Simulation summary

reactant-side complex (gas-phase ligand exchange, MoF6 + AlH3 → MoHF5 + AlH2F), singlet / PBE0-D3(BJ)//ωB97X-D3(BJ) (remark: not checked against measurements) / H − H(separated reactants) at 298 K: -22.3 kJ mol⁻¹
reactant complex of the gas-phase reaction Si(CH3)3(NHSi(CH3)3) + SiF(OH)(OSiH3)2 → Si(CH3)3(OSiF(OSiH3)2) + Si(CH3)3(NH2), singlet; second reactant: a molecular model of a silanol beside a fluoride; surface modeled: silica / PW6B95-D3(BJ)//ωB97X-D3(BJ) (remark: not checked against measurements) / H − H(separated reactants) at 298 K: -42.5 kJ mol⁻¹
complex formed between MoOF4 and HOSiH2OSiH2OH in the gas phase before they react to yield MoO(OSiH2OSiH2OH)F3 and HF, singlet; path: proton relay through the neighboring OH; second reactant: a molecular model of a pair of neighbouring silanols; surface modeled: silica / PW6B95-D3(BJ)//ωB97X-D3(BJ) (remark: not checked against measurements) / H − H(separated reactants) at 298 K: -76.8 kJ mol⁻¹
reactant-side complex (gas-phase ligand exchange, MoO2I2 + AlH3 → MoH(O)2I + AlH2I), singlet / PBE0-D3(BJ)//ωB97X-D3(BJ) (remark: not checked against measurements) / H − H(separated reactants) at 298 K: -89.4 kJ mol⁻¹
the reactant complex of the gas-phase silylation NiCl2 + Si2H6 → Ni(SiH3)Cl + SiH3Cl, triplet / PW6B95-D3(BJ)//ωB97X-D3(BJ) (remark: not checked against measurements) / H − H(separated reactants) at 298 K: -39.8 kJ mol⁻¹
intermediate species in the vapor-phase ligand exchange of Ir(CH2CHCH2)(CO)3 with AlH3 producing IrH(CO)3 and AlH2(CH2CHCH2), singlet, with both the old and the new bonds, off the path / ωB97M-V//ωB97X-D3(BJ) (remark: not checked against measurements) / H − H(separated reactants) at 298 K: -101.2 kJ mol⁻¹
the reactant complex of the gas-phase silylation RhCl3 + SiH4 → Rh(SiH3)Cl2 + HCl, singlet / r2SCAN-D4//ωB97X-D3(BJ) (remark: not checked against measurements; a ground state's spin is unsure) / H − H(separated reactants) at 298 K: -89.4 kJ mol⁻¹
reactant complex of the gas-phase oxidative addition Ir(C2H4)Cp + SiH2Cl2 → Ir(SiH2Cl)(C2H4)CpCl, singlet / r2SCAN-D4//ωB97X-D3(BJ) (remark: not checked against measurements) / H − H(separated reactants) at 298 K: -52.4 kJ mol⁻¹
the product complex of the gas-phase ligand exchange InCl3 + AlI3 → InCl2I + AlClI2, singlet / PBE0-D3(BJ)//ωB97X-D3(BJ) (remark: not checked against measurements) / H − H(separated reactants) at 298 K: -173.6 kJ mol⁻¹
Ti(C2H5)F3···Al(C2H5)2F product complex formed by gas-phase ligand exchange between TiF4 and Al(C2H5)3, singlet / r2SCAN-D4//ωB97X-D3(BJ) (remark: not checked against measurements) / H − H(separated reactants) at 298 K: -141.8 kJ mol⁻¹
product complex of the gas-phase silylation Cu(iPr-amd) + SiH4 → Cu(SiH3) + HiPr-amd, singlet; HiPr-amd: N,N'-diisopropylacetamidine, iPr-amd: N,N'-diisopropylacetamidinate / PW6B95-D3(BJ)//ωB97X-D3(BJ) (remark: not checked against measurements) / H − H(separated reactants) at 298 K: -153.2 kJ mol⁻¹
reactant-side complex (gas-phase ligand exchange, IrF6 + Zn(C2H5)2 → Ir(C2H5)F5 + Zn(C2H5)F), quartet / r2SCAN-D4//ωB97X-D3(BJ) (remark: not checked against measurements; strong spin-orbit coupling is left out) / H − H(separated reactants) at 298 K: -184.8 kJ mol⁻¹
product complex of the gas-phase protolysis Rh(C2H4)2Cp + CH3OH → Rh(C2H4)2(CH3O) + CpH, singlet / r2SCAN-D4//ωB97X-D3(BJ) (remark: not checked against measurements) / H − H(separated reactants) at 298 K: 77.4 kJ mol⁻¹
the product complex of the gas-phase silylation ScCp2Cl + SiH4 → Sc(SiH3)Cp2 + HCl, singlet / r2SCAN-D4//ωB97X-D3(BJ) (remark: not checked against measurements) / H − H(separated reactants) at 298 K: 154.1 kJ mol⁻¹
intermediate species in the vapor-phase ligand exchange of NbF5 with Al(CH3)2Cl producing NbClF4 and Al(CH3)2F, singlet, with both the old and the new bonds / PBE0-D3(BJ)//ωB97X-D3(BJ) (remark: not checked against measurements) / H − H(separated reactants) at 298 K: -110.6 kJ mol⁻¹
the product complex of the gas-phase protolysis Mo(CH2CHCH2)Cp(CO)2 + CH3OH → Mo(CH2CHCH2)(CH3O)(CO)2 + CpH, singlet / ωB97M-V//ωB97X-D3(BJ) (remark: not checked against measurements) / H − H(separated reactants) at 298 K: 127.9 kJ mol⁻¹
reactant complex of the gas-phase reaction Al(CH3)3 + cyclo[NHSiH2NHSiH2] → Al(cyclo[NSiH2NHSiH2])(CH3)2 + CH4, singlet; second reactant: a molecular model of a silazane ring of two Si; surface modeled: silicon nitride / ωB97M-V//ωB97X-D3(BJ) (remark: not checked against measurements; a structure keeps a stray imaginary mode) / H − H(separated reactants) at 298 K: -86.1 kJ mol⁻¹
reactant complex of the gas-phase abstraction CuCl + H → Cu + HCl, doublet / PBE0-D3(BJ)//ωB97X-D3(BJ) (remark: not checked against measurements) / H − H(separated reactants) at 298 K: -124.0 kJ mol⁻¹
intermediate species in the vapor-phase ligand exchange of HfI4 with BH3 producing HfHI3 and BH2I, singlet, with both the old and the new bonds / r2SCAN-D4//ωB97X-D3(BJ) (remark: not checked against measurements) / H − H(separated reactants) at 298 K: -88.6 kJ mol⁻¹
entrance-channel complex of the gas-phase CH3CH2OH + c-(OSiH2OSiH2OSiH2OSiH2) → CH3CH2OSiH2OSiH2OSiH2OSiH2OH reaction, singlet; second reactant: a molecular model of a siloxane ring of four Si; surface modeled: silica / PW6B95-D3(BJ)//ωB97X-D3(BJ) (remark: not checked against measurements) / H − H(separated reactants) at 298 K: -33.4 kJ mol⁻¹
encounter complex of RhCl(CO)2 and SiH2Cl2 en route to the oxidative-addition product RhH(SiHCl2)Cl(CO)2 in the gas phase, singlet / PW6B95-D3(BJ)//ωB97X-D3(BJ) (remark: not checked against measurements) / H − H(separated reactants) at 298 K: -73.3 kJ mol⁻¹
intermediate of the gas-phase ligand exchange Rh(hfac)(CO)2 + AlH3 → RhH(CO)2 + AlH2(hfac), singlet, with both the old and the new bonds; hfac: hexafluoroacetylacetonate / PBE0-D3(BJ)//ωB97X-D3(BJ) (remark: not checked against measurements) / H − H(separated reactants) at 298 K: -132.6 kJ mol⁻¹
reactant complex of the gas-phase reaction CH3C(O)OH + Si(NH2)(OSiH3)3 → NH3 + Si(OSiH3)3(OC(O)(CH3)), singlet; second reactant: a molecular model of an amino group on oxide; surface modeled: silicon oxynitride / ωB97M-V//ωB97X-D3(BJ) (remark: not checked against measurements) / H − H(separated reactants) at 298 K: -45.8 kJ mol⁻¹
the reactant complex of the gas-phase ligand exchange BCl3 + Al(C2H5)3 → BCl2CH2CH3 + Al(C2H5)2Cl, singlet / r2SCAN-D4//ωB97X-D3(BJ) (remark: not checked against measurements) / H − H(separated reactants) at 298 K: -18.8 kJ mol⁻¹
the product complex of the gas-phase protolysis Ti(N(CH3)2)4 + HCOOH → Ti(N(CH3)2)3(HCOO) + HN(CH3)2, singlet / r2SCAN-D4//ωB97X-D3(BJ) (remark: not checked against measurements) / H − H(separated reactants) at 298 K: -134.9 kJ mol⁻¹
the product complex of the gas-phase ligand exchange Ti(N(CH3)2)4 + AlCl3 → Ti(N(CH3)2)3Cl + Al(N(CH3)2)Cl2, singlet / PBE0-D3(BJ)//ωB97X-D3(BJ) (remark: not checked against measurements) / H − H(separated reactants) at 298 K: -190.4 kJ mol⁻¹
product complex for the gas-phase protonolysis reaction Ni(CH2CHCH2)2 + HCl → Ni(CH2CHCH2)Cl + CH3CHCH2, singlet / PW6B95-D3(BJ)//ωB97X-D3(BJ) (remark: not checked against measurements) / H − H(separated reactants) at 298 K: -107.7 kJ mol⁻¹
post-reaction complex in the gas-phase reaction of HfI4 with SiCl(OSiH3)3 to give HfClI3 and SiI(OSiH3)3, singlet; second reactant: a molecular model of a chloride; surface modeled: silica / ωB97M-V//ωB97X-D3(BJ) (remark: not checked against measurements) / H − H(separated reactants) at 298 K: -36.1 kJ mol⁻¹
product complex of the gas-phase ligand exchange Mo(CH2CHCH2)Cp(CO)2 + Si2H6 → MoHCp(CO)2 + CH2CHCH2SiH2SiH3, singlet / ωB97M-V//ωB97X-D3(BJ) (remark: not checked against measurements) / H − H(separated reactants) at 298 K: 0.1 kJ mol⁻¹
the product complex of the gas-phase silylation Mo((CH3)3CN)2(N(CH3)2)2 + Si2H6 → Mo((CH3)3CN)2(N(CH3)2)(SiH3) + SiH3N(CH3)2, singlet / PBE0-D3(BJ)//ωB97X-D3(BJ) (remark: not checked against measurements) / H − H(separated reactants) at 298 K: -48.9 kJ mol⁻¹
reactant complex of the gas-phase reaction HfI4 + cyclo[NHSiH2NHSiH2] → Hf(cyclo[NSiH2NHSiH2])I3 + HI, singlet; second reactant: a molecular model of a silazane ring of two Si; surface modeled: silicon nitride / PW6B95-D3(BJ)//ωB97X-D3(BJ) (remark: not checked against measurements; a structure keeps a stray imaginary mode) / H − H(separated reactants) at 298 K: -92.2 kJ mol⁻¹
precursor complex in the gas-phase ligand metathesis of Zn(CH3)2 with SiH3N(CH3)2 yielding Zn(N(CH3)2)(CH3) and SiH3CH3, singlet / ωB97M-V//ωB97X-D3(BJ) (remark: not checked against measurements) / H − H(separated reactants) at 298 K: -28.9 kJ mol⁻¹